DFT results

| Crystal | Case | Method | Remark | Result |
|---|---|---|---|---|
| surface-bound CNH on (210)-oriented TiSi (silicon termination, axial lengths b < c < a) | - | rev-vdW-DF2 | this method missed its lab check | E_form (ref. CH₄(g), NH₃(g), H₂(g)) 1.71 eV |
| single Cl-for-O substitution in an amorphous oxide with cation composition In:Ga:Zn = 1:1:4 | at an O site with original bond lengths of 1.85 and 1.85 Å (Ga–O) and 1.92 Å (Zn–O), EF at the CBM, relative to ½Cl₂ and ½O₂ | DD-PBE0 | a learned potential made the glass; not checked against measurements; one site in one model | energy required to form the defect in charge state +1 2.81 eV |
| AlH(N(CH₃)₂) adsorption on Al-terminated RuAl(100) | - | RPBE//rev-vdW-DF2 | the same calculation in rev-vdW-DF2 missed its lab check | ΔEf [Al(s), CH₄(g), NH₃(g), H₂(g) reference] 1.55 eV |
| O interstitial defect near the interface between SiO₂ and the underlying Si₃N₄ | 1.9 Å into the amorphous SiO2 from interface 1, bonded to 2 Si at charge +2, bonded to 2 Si at charge -2, Fermi level at the VBM of amorphous Si3N4, against O2 molecules | HISS | one site in one model; includes a wider rearrangement of the stack; not checked against measurements | formation energy of the -2 charge state 4.72 eV |
| Si-terminated PtSi(011) with adsorbed cyclo[CH₂CH₂CHCHCH] (axes b < a < c) | - | r2SCAN+rVV10//rev-vdW-DF2 | the same calculation in rev-vdW-DF2 missed its lab check | formation energy ΔEf with respect to gaseous CH₄ and H₂ 3.85 eV |
| N₂ interstitial in amorphous InGaZnO₄ with a low mass density of 5.53 g cm⁻³ | void-adjacent site where it sits as molecular N₂ in charge state 0, neither N bonded to a metal, EF at the CBM, relative to N₂ gas | DD-PBE0 | a learned potential made the glass; not checked against measurements; without dispersion; one site in one model | energy required to form the defect in charge state 0 1.30 eV |
| Cl_O in amorphous In-Ga oxide (In:Ga = 3:1) | O site with bond lengths of 1.89, 1.98 Å (O–Ga) and 2.15, 2.45 Å (O–In) before defect formation, εF at the CBM, μ = ½E(Cl₂) and ½E(O₂) | DFT (r2SCAN) | a learned potential made the glass; not checked against measurements; one site in one model | energy required to form the defect in charge state +1 1.85 eV |
| N_O in amorphous In-Ga oxide (In:Ga = 1:2) | EF = EC, relative to ½N₂ and ½O₂, O site bonded in the pristine host to Ga at 1.93, 1.95 and 1.97 Å and In at 2.15 Å | DD-PBE0 | a learned potential made the glass; not checked against measurements, and a related check on crystals missed; one site in one model; may include the glass's own relaxation | energy required to form the defect in charge state -1 3.60 eV |
| Pt(111) with adsorbed CH₃O | - | rev-vdW-DF2 | this method missed its lab check | E_form (ref. CH₄(g), H₂O(g), H₂(g)) 1.56 eV |
| O at an interstitial site in amorphous In-Zn oxide (In:Zn = 1:1 at. ratio) | at a site where it rests at charge 0 as a peroxide ion, with O bonded to Zn at 2.04 Å, In at 2.21 Å, Zn at 2.27 Å, and O bonded to Zn at 2.07 Å, In at 2.17 Å, Zn at 2.28 Å, Fermi level at the conduction band minimum, against ½O2 | HSE06 (relaxed in HSE06) | a learned potential made the glass; not checked against measurements, and a related check on crystals missed; one site in one model | energy required to form the defect in charge state 0 0.63 eV; energy required to form the defect in charge state -1 0.33 eV; energy required to form the defect in charge state -2 -0.37 eV |
| Mo(110) with adsorbed CH₃O | - | optB88-vdW//rev-vdW-DF2 | the same calculation in rev-vdW-DF2 missed its lab check | E_form (ref. CH₄(g), H₂O(g), H₂(g)) -0.63 eV |
| W(110) with adsorbed CHCN | - | optB88-vdW//rev-vdW-DF2 | the same calculation in rev-vdW-DF2 missed its lab check | E_form (ref. CH₄(g), NH₃(g), H₂(g)) 1.56 eV |
| Ir(211) with adsorbed CCHCHCCCHC | - | rev-vdW-DF2 | this method missed its lab check | formation energy ΔEf with respect to gaseous CH₄ and H₂ 7.43 eV |
| Ru(0001) with adsorbed CC(O)O | - | RPBE//rev-vdW-DF2 | the same calculation in rev-vdW-DF2 missed its lab check | E_form (ref. CH₄(g), H₂O(g), H₂(g)) 3.89 eV |
| H* on Rh(211) with 20.6 pre-adsorbed Si* per nm² | A = 1.07 nm² | RPBE//rev-vdW-DF2 | the same calculation in rev-vdW-DF2 missed its lab check on clean surfaces; the surface itself rearranges; the layer rearranges into a lower form than its reference | energy of formation from H₂(g) -0.26 eV; shift in adsorption energy vs. the clean surface (positive if weaker) 0.17 eV |
| C_i near the SiO₂/4H-SiC(11̄00) interface | 1.1 Å into the amorphous SiO2 from interface 1, bonded to 1 C + 1 O at charge +2, bonded to 1 O + 2 Si at charge -2, Fermi level at the VBM of 4H-SiC, against graphite | DFT (r2SCAN) | one site in one model; not checked against measurements | formation energy of the +1 charge state 2.76 eV; formation energy of the 0 charge state 3.83 eV |
| Zr(CH3NCH2)(N(CH3)2) adsorbed on Si-terminated ZrSi2(021) (axes c < a < b) | - | r2SCAN+rVV10//rev-vdW-DF2 | the same calculation in rev-vdW-DF2 missed its lab check | ΔEf [Zr(s), CH₄(g), NH₃(g), H₂(g) reference] 1.47 eV |
| Ni(acac) adsorbed on Ni(111) | acac: acetylacetonate | r2SCAN+rVV10//rev-vdW-DF2 | the same calculation in rev-vdW-DF2 missed its lab check | ΔEf [Ni(s), CH₄(g), H₂O(g), H₂(g) reference] 5.33 eV |
| adsorbed CCN on Si-terminated C54-TiSi₂(111) | - | r2SCAN+rVV10//rev-vdW-DF2 | the same calculation in rev-vdW-DF2 missed its lab check; the surface itself rearranges | E_form (ref. CH₄(g), NH₃(g), H₂(g)) 4.00 eV |
| CH₃C(C)CH on Si-terminated Mo₃Si(110) | - | RPBE//rev-vdW-DF2 | the same calculation in rev-vdW-DF2 missed its lab check | formation energy ΔEf with respect to gaseous CH₄ and H₂ 4.84 eV |
| CH₂NH₂ on Ni-terminated δ-Ni₂Si(100), axes b < a < c | - | RPBE//rev-vdW-DF2 | the same calculation in rev-vdW-DF2 missed its lab check | E_form (ref. CH₄(g), NH₃(g), H₂(g)) 1.24 eV |
| H interstitial near the o-Hf₀.₅Zr₀.₅O₂(100)/a-SiO₂ interface | 4.1 Å into the orthorhombic Hf0.5Zr0.5O2 from interface 1, bonded to 1 O at charge +1, bonded to 1 Hf + 1 Zr at charge -1, Fermi level at the VBM of orthorhombic Hf0.5Zr0.5O2, against H2 molecules | DFT (r2SCAN) | one site in one model; the H stays a proton, with its electrons on the stack's own atoms; not checked against measurements | formation energy of the 0 charge state 2.41 eV |
| interstitial F in amorphous In-Zn oxide (In:Zn = 5:1) | at a site where it rests at charge -1 as a fluoride ion, with F bonded to In at 2.29 Å, Zn at 2.30 Å, In at 2.35 Å, In at 2.65 Å, Fermi level at the conduction band minimum, against ½F2 | hybrid DFT (HSE06) | a learned potential made the glass; not checked against measurements; one site in one model | energy required to form the defect in charge state -1 -2.97 eV |
| single N-for-O substitution in an amorphous oxide with cation composition In:Ga:Zn = 1:1:2 | original O coordination: 1 Ga at 1.90 Å, 2 Zn at 2.08 and 2.25 Å, 1 In at 2.09 Å, electron chemical potential at the CBM, referred to half a molecule each of N₂ and O₂ | hybrid DFT (HSE06) | a learned potential made the glass; not checked against measurements, and a related check on crystals missed; a single hole may be bound too weakly; one site in one model | energy required to form the defect in charge state 0 4.66 eV |
| Ta(HI)(NH)I2 adsorbed on N-terminated ε-TaN(10-11) | - | r2SCAN+rVV10//rev-vdW-DF2 | the same calculation in rev-vdW-DF2 missed its lab check; some starts fell apart, so it may be short-lived | ΔEf [Ta(s), HI(g), NH₃(g), H₂(g) reference] -6.43 eV |
| single Cl-for-O substitution in an amorphous oxide with cation composition In:Ga:Zn = 2:2:1 | at an O site with original bond lengths of 1.82 and 1.86 Å (Ga–O) and 1.95 Å (Zn–O), EF at the CBM, relative to ½Cl₂ and ½O₂ | DFT (r2SCAN) | a learned potential made the glass; not checked against measurements; one site in one model; includes a lasting rearrangement of the glass | energy required to form the defect in charge state -1 3.22 eV |
| CH₂NH₂ on Si-terminated NiSi₂(111) | - | RPBE//rev-vdW-DF2 | the same calculation in rev-vdW-DF2 missed its lab check | E_form (ref. CH₄(g), NH₃(g), H₂(g)) 1.16 eV |
| SiH on Si-terminated NbSi₂(101̄2) | - | rev-vdW-DF2 | this method missed its lab check | formation energy ΔEf with respect to gaseous SiH₄ and H₂ -0.79 eV |
| single N-for-O substitution in an amorphous oxide with cation composition In:Ga:Zn = 1:4:1 | EF = EC, relative to ½N₂ and ½O₂, O site bonded in the pristine host to Ga at 1.85, 1.90 and 2.13 Å and Zn at 2.20 Å | DD-PBE0 | a learned potential made the glass; not checked against measurements, and a related check on crystals missed; one site in one model | energy required to form the defect in charge state -1 3.15 eV |
| Ti(CH3)Cl2 adsorbed on Al-terminated γ-TiAl(110) | - | optB88-vdW//rev-vdW-DF2 | the same calculation in rev-vdW-DF2 missed its lab check | ΔEf [Ti(s), CH₄(g), HCl(g), H₂(g) reference] -3.67 eV |
| SiI₂N(CH₃)₂ on Si-terminated tetragonal WSi₂(112) | - | RPBE//rev-vdW-DF2 | the same calculation in rev-vdW-DF2 missed its lab check | E_f vs. CH₄(g), NH₃(g), SiH₄(g), HI(g) and H₂(g) 0.30 eV |
| Ti(N(CH3)2)2(NH3)Cl adsorbed on N/Ti-terminated TiN(100) | - | RPBE//rev-vdW-DF2 | the same calculation in rev-vdW-DF2 missed its lab check | reaction energy of formation from solid titanium and the gases CH₄, NH₃, HCl and H₂ 2.00 eV |